rutile SnO2 [P42/mnm], Hg on Sn's site, charge -1, spin 1/2, about C2h symmetry, nucleus: O with 2 Sn at 2.03 Å and 1 Hg at 2.14 Å, 2.14 Å from the atom with the most spin, mean of 2 alike | HSE | PAW-sphere p spin population of the atom 0.136 electrons
ordered Hf0.5Zr0.5O2 [Pc, No. 7], O-site vacancy adjacent to a substitutional Mg impurity at the Hf site, polar orthorhombic phase, Hf and Zr in alternate (001) planes, charge -1, spin 1/2, on the O site with 2 Hf and 1 Zr at a mean 2.11 Å, about C1 symmetry, nucleus: O with 1 Hf at 2.01 Å, 1 Zr at 2.10 Å and 1 Mg at 2.12 Å, 3.14 Å from the atom with the most spin | HSE | PAW-sphere p spin population of the atom 0.014 electrons